Simulation summary

Compound & Space group & System & Functional & Result \\
\hline
orthorhombic MoMnSi & No. 38 & double counting: fixed, kelvin: 600 & PBEsol+DMFT at 600 K with a fixed double counting & magnetic-ion share of the DMFT DOS at the gap edge where that share is smaller (0 if gapless or if a wide band sets the gap) 0.0 %; DMFT lasting moment m averaged over the Mn sites 1.0 μB \\
tetragonal BeCrCl$_4$ & No. 132 & double counting: following, kelvin: 600 & PBEsol+DMFT at 600 K & magnetic-ion share of the DMFT DOS at the gap edge where that share is smaller (0 if gapless or if a wide band sets the gap) 74 %; DMFT lasting moment m averaged over the Cr sites 4.0 μB \\
cubic quadruple perovskite CaMn$_7$O$_{12}$ & - & double counting: following, kelvin: 600 & PBEsol+DMFT at 600 K & magnetic-ion share of the DMFT DOS at the gap edge where that share is smaller (0 if gapless or if a wide band sets the gap) 0.0 %; DMFT lasting moment m averaged over the Mn sites 3.7 μB \\
triclinic MgNiF$_5$ & No. 2 & double counting: following, kelvin: 600 & PBEsol+DMFT at 600 K & magnetic-ion share of the DMFT DOS at the gap edge where that share is smaller (0 if gapless or if a wide band sets the gap) 90 % \\
tetragonal ordered Cs$_{0.5}$Na$_{0.5}$MnAs & No. 99 & double counting: following, kelvin: 600 & PBEsol+DMFT at 600 K & magnetic-ion share of the DMFT DOS at the gap edge where that share is smaller (0 if gapless or if a wide band sets the gap) 0.0 % \\
cubic LaMgCo$_4$ & No. 216 & double counting: fixed, kelvin: 600 & PBEsol+DMFT at 600 K with a fixed double counting & magnetic-ion share of the DMFT DOS at the gap edge where that share is smaller (0 if gapless or if a wide band sets the gap) 0.0 % \\
rhombohedral La$_2$Co$_5$ & No. 166 & double counting: fixed, kelvin: 600 & PBEsol+DMFT at 600 K with a fixed double counting & magnetic-ion share of the DMFT DOS at the gap edge where that share is smaller (0 if gapless or if a wide band sets the gap) 0.0 % \\
monoclinic NiNbN$_2$ & No. 12 & double counting: fixed, kelvin: 600 & PBEsol+DMFT at 600 K with a fixed double counting & magnetic-ion share of the DMFT DOS at the gap edge where that share is smaller (0 if gapless or if a wide band sets the gap) 0.0 % \\